Calculated properties

MgIrF₆ (R3̄) / SevenNet-0 (machine-learned potential) (remark: without LO-TO splitting) / highest Γ-point phonon frequency: 613 cm⁻¹
TaMo₂W₃Al₂ (C2) / r²SCAN+rVV10 / near-Fermi-level density of states (DOS, window half-width ≈ 0.2 eV): 0.296 states/eV per atom
Nb₂CoCu (I4/mmm) / HSE06 / V/N: 14.4 Å³/atom
C22H14N2 (P21/c), at 1 GPa / HSE06+D3(BJ) / lowest zone-center optical phonon frequency (negative if imaginary): 44.52 cm⁻¹